First-principles data

GGA-PBEsol run on rhombohedral LaAlO3 (space group R-3c), Si substituting for Al, 1 in 8 finished: lattice parameter a = 5.323 Å, cell parameter along the c axis = 13.04 Å, doped-site bond distance d_avg, averaged over the 6 nearest neighbours = 1.804 Å, ΔV/V (per-atom volumes) = -1.130 %